Computed values

formula & theory & remark & common logarithm of the rate constant of the forward reaction in s⁻¹ per site, at 200 °C and unit coverages & common logarithm of the rate constant of the forward reaction in s⁻¹ per site, at 300 °C and unit coverages & common logarithm of the rate constant of the forward reaction in s⁻¹ per site, at 400 °C and unit coverages & log10 of the reverse reaction rate per site in s⁻¹ at unit coverages and 300 °C \\
\hline
AlI2* + CuCl* -> AlClI2* + Cu* on Al/Cu-terminated η2 CuAl (001) (lattice parameters b < c < a) & harmonic transition-state theory on r²SCAN+rVV10//rev-vdW-DF2 & the same calculation in rev-vdW-DF2 missed its lab check on barriers & 9.3 & 9.9 & 10.3 & 12.5 \\